Computed values

Crystal & Symmetry & Functional & Result \\
\hline
SrLaAgTe₃ & C2/m & r2SCAN+rVV10 shifted to the HSE06 gap & refractive index at long wavelengths 2.82; electronic permittivity 7.93; refractive index at 589 nm 3.33; birefringence at long wavelengths 0.071; birefringence at 589 nm 0.160; onset of direct absorption at 1 per μm 1.85 eV \\
CuHg(SeO₃)₂ & P2₁/c & r2SCAN shifted to the HSE06 gap & refractive index at long wavelengths 1.92; electronic permittivity 3.67; refractive index at 589 nm 1.96; birefringence at long wavelengths 0.102; birefringence at 589 nm 0.112; Abbe number 29 \\